{"compound": "NpCoSi2", "space_group": "Cmcm", "method": "r²SCAN", "net magnetic moment μ [μB/atom]": 0.00}
{"compound": "GdTaOs2", "space_group": "Fm-3m", "method": "r²SCAN", "remark": "the magnetic order is undecided", "max. atomic moment [Bohr magnetons]": 7.00, "saturation magnetization [T]": 1.16, "modulus of the electron spin polarization P(EF) [%]": 3, "energy by which FM order is favored over the best competing order [meV per magnetic atom]": 3.6}
{"compound": "LuHgAsTe", "space_group": "P3m1", "method": "r²SCAN+rVV10", "shear modulus μ [GPa]": 21, "elastic modulus [GPa]": 56}
{"compound": "NaCl3 (sodium trichloride)", "space_group": "P212121", "method": "HSE", "calculated Eg [eV]": 4.09}
{"compound": "Ag3Mn2O5", "space_group": "P-1", "method": "r²SCAN+U", "enthalpy of formation [eV per atom]": -1.09}
{"compound": "Rb2HgI4", "space_group": "P21", "method": "r²SCAN+rVV10", "net magnetic moment μ [μB/atom]": 0.00}
{"compound": "Na4Cu2S3", "space_group": "C2/m", "method": "HSE", "calculated Eg [eV]": 2.48}
{"compound": "EuNb4S5", "space_group": "P-6m2", "method": "r²SCAN", "remark": "the magnetic order is undecided", "net magnetic moment μ [μB/atom]": 0.78}
{"compound": "MgMnBi2", "space_group": "P-3m1", "method": "r²SCAN", "net magnetic moment μ [μB/atom]": 0.86}
{"compound": "MnFe2Se4", "space_group": "I222", "method": "HSE", "calculated Eg [eV]": 1.87}
{"compound": "Ga3VO12H12", "space_group": "R3", "method": "a learned potential, on a structure that the potential relaxed and DFT didn't", "volume of the MLFF-optimized structure without DFT optimization [Å³ per atom]": 7.40, "ΔEf with both energy and relaxation from an ML potential instead of DFT [eV per atom]": -1.542, "MLP-predicted formation energy with respect to competing phases for a structure relaxed by the MLP only, without DFT [meV atom⁻¹]": 34}
{"compound": "Eu2SeS", "space_group": "R-3m", "method": "GGA-PBE", "volume per atom [Å³ per atom]": 26.7}
{"compound": "NaMnVO4", "space_group": "Cmcm", "method": "r²SCAN", "crystal density [g cm⁻³]": 3.72, "energy above the lowest-energy combination of other phases [meV atom⁻¹]": 5, "atomization energy per atom [eV per atom]": 5.29}
{"compound": "chalcopyrite CuGaS2", "space_group": "I-42d", "method": "DD-RSH-CAM with spin-orbit coupling", "calculated Eg [eV]": 2.80, "expt.": "band gap 2.43 eV (chalcopyrite, 300 K)"}
{"compound": "NiReF6", "space_group": "R-3", "method": "r²SCAN+U", "energy of antiparallel relative to parallel spins with identical cell and atomic positions [meV per magnetic atom]": -40.6, "change in the magnetic energy difference (antiparallel minus parallel) per 1% volume increase [meV per magnetic atom]": 1.68, "volume change on going from antiparallel to parallel spin order [%]": 1.60, "ratio of local moment magnitudes in the ferromagnetic state to those in the antiferromagnetic state": 1.02, "absolute change in E_AFM − EFM at ΔV/V = +1% [meV per magnetic atom]": 1.68, "absolute volumetric strain at which the two magnetic states would have equal energy [%]": 22.9}
{"compound": "Ir4Pd2P3", "space_group": "I4/mmm", "method": "r²SCAN", "net magnetic moment μ [μB/atom]": 0.00}
{"compound": "Ti2Ge3O10", "space_group": "P-421m", "method": "r²SCAN", "volume per atom [Å³ per atom]": 9.8}
{"compound": "NaPbLuF6", "space_group": "P3", "method": "PBE0", "volume per atom [Å³ per atom]": 13.3}
{"compound": "Li2CoSiO4", "space_group": "Pc", "method": "r²SCAN+U", "enthalpy of formation [eV per atom]": -2.45}
{"compound": "Na3MgNbO5", "space_group": "P-1", "method": "r²SCAN", "enthalpy of formation [eV per atom]": -2.51}
{"compound": "TlAlCrF7", "space_group": "Pc", "method": "r²SCAN+rVV10", "shear modulus μ [GPa]": 36, "elastic modulus [GPa]": 87}
{"compound": "Na2Li3B5O10", "space_group": "P21/c", "method": "HSE", "net magnetic moment μ [μB/atom]": 0.00}
{"compound": "ScSCl", "space_group": "F-43m", "system": "no spin", "method": "r²SCAN+rVV10", "calculated Eg [eV]": 2.37}
{"compound": "LaRhAs", "space_group": "P63/mmc", "method": "r²SCAN", "shear modulus μ [GPa]": 26, "elastic modulus [GPa]": 72}
{"compound": "half-Heusler DyNiSb", "method": "GGA-PBE", "enthalpy of formation [eV per atom]": -0.91}
{"compound": "SrLuCuTe3", "space_group": "Cmcm", "method": "r²SCAN", "volume per atom [Å³ per atom]": 29.2}
{"compound": "CrSi2N4", "space_group": "P63/mmc", "method": "r²SCAN", "volume per atom [Å³ per atom]": 9.9}
{"compound": "VNiPd2", "space_group": "P4/mmm", "method": "r²SCAN", "max. atomic moment [Bohr magnetons]": 1.63, "saturation magnetization [T]": 0.00, "modulus of the electron spin polarization P(EF) [%]": 0.0, "energy by which FM order is favored over the best competing order [meV per magnetic atom]": -26}
{"compound": "inverse perovskite Sr3SbN", "method": "r²SCAN", "crystal density [g cm⁻³]": 4.75, "energy above the lowest-energy combination of other phases [meV atom⁻¹]": -99, "atomization energy per atom [eV per atom]": 3.68}
{"compound": "VO (vanadium(II) oxide)", "space_group": "Pmmn", "system": "compare: mixture", "method": "LDA against the same mixture", "E(compound) − E(competing-phase mixture) in DFT-LDA [meV atom⁻¹]": 155}
{"compound": "karrooite (magnesium dititanate)", "method": "r²SCANh", "calculated Eg [eV]": 4.20, "expt.": "band gap 3.6 eV (298 K)"}
{"compound": "CuMn(CO3)2", "space_group": "P-1", "method": "r²SCAN+U", "crystal density [g cm⁻³]": 4.04, "energy above the lowest-energy combination of other phases [meV atom⁻¹]": 7}